Calculated properties

compound; symmetry; functional; result
Li2IrAu; Imm2, no. 44; r2SCAN meta-GGA; formation energy from the elements -0.23 eV per atom
Cs2GeP2; Ibam; r2SCAN+rVV10; mean atomic volume 33.6 A^3/atom